First-principles data

wurtzite aluminum nitride, Si_Al, total spin moment of 1 μB in the 0 charge state and 0 μB in the -1 charge state | HSE06 (remark: one charge is never the lowest (negative U); such energies were too low in their lab check) | vertical photoionization energy (electron release from charge -1): 2.09 eV | vertical emission energy if radiative (hole capture at charge -1): 3.50 eV
baddeleyite-type hafnium oxide, Vac_O, O site, CN = 4 (Hf), d_avg = 2.20 Å, M = 1 μB (q = -1), 2 μB (q = -2) | HISS (remark: the spin is unsure; such values missed their lab check) | vertical photoionization energy (electron release from charge -2): 0.95 eV
wurtzite gallium nitride (P63mc), In_Ga–Vac_N complex, total spin moment of 0 μB in the +1 charge state and 1 μB in the 0 charge state | DD-r2SCAN (remark: such values missed their lab check) | vertical photoionization energy (electron release from charge 0): 1.16 eV | vertical emission energy if radiative (hole capture at charge 0): 2.53 eV
InGaZnO4 (IGZO) (P2/m), P_O, cation-ordered structure, O site coordinated by 2 Ga + 2 Zn, average distance 2.03 Å, total magnetic moment 1 μB for q = 0 and 0 μB for q = -1, metastable configuration for q = -1 | HSE06 (remark: one charge is never the lowest (negative U); such energies were too low in their lab check) | vertical photoionization energy (electron release from charge -1): 1.49 eV | vertical emission energy if radiative (hole capture at charge -1): 1.53 eV
diamond cubic silicon (Fd-3m), Au_i, total spin moment of 0 μB in the +1 charge state and 1 μB in the 0 charge state | HSE06 (remark: one charge is never the lowest (negative U); such energies were too low in their lab check) | vertical photoionization energy (electron release from charge 0): 0.30 eV | vertical emission energy if radiative (hole capture at charge 0): 0.84 eV
beta-silicon nitride (P63/m), Rh_i, total spin moment of 0 μB in the -1 charge state and 1 μB in the -2 charge state | HISS (remark: one charge is never the lowest (negative U); such values missed their lab check) | vertical photoionization energy (electron release from charge -2): 1.30 eV | vertical emission energy if radiative (hole capture at charge -2): 5.32 eV
sapphire (alumina), Vac_O, total spin moment of 0 μB in the 0 charge state and 1 μB in the -1 charge state | HSE06 (remark: one charge is never the lowest (negative U); such energies were too low in their lab check) | vertical photoionization energy (electron release from charge -1): 2.08 eV | vertical emission energy if radiative (hole capture at charge -1): 6.03 eV
monoclinic zirconia (P21/c), Cr_Zr, total spin moment of 3 μB in the -1 charge state and 4 μB in the -2 charge state | DD-r2SCAN (remark: such values missed their lab check) | vertical photoionization energy (electron release from charge -2): 3.36 eV
HfZrO4 (HZO) (Pc), Y_Hf, total spin moment of 1 μB in the 0 charge state and 0 μB in the -1 charge state | HISS (remark: the same atoms are lower as another defect; the host also self-traps holes; such values missed their lab check) | vertical photoionization energy (hole release from charge 0): 2.51 eV
α-quartz silica, H_i, total spin moment of 0 μB in the +1 charge state and 1 μB in the 0 charge state | HISS (remark: one charge is never the lowest (negative U); such values missed their lab check) | vertical photoionization energy (electron release from charge 0): 8.49 eV | vertical emission energy if radiative (hole capture at charge 0): 0.49 eV
zincite (zinc oxide), Vac_O–H_i complex, total magnetization (μB): 0 for q = +3, 1 for q = +2, metastable minimum for q = +2 | DD-r2SCAN (remark: one charge is never the lowest (negative U); the pair isn't bound at some charges; such values missed their lab check) | vertical photoionization energy (electron release from charge +2): 2.29 eV | vertical emission energy if radiative (hole capture at charge +2): 1.06 eV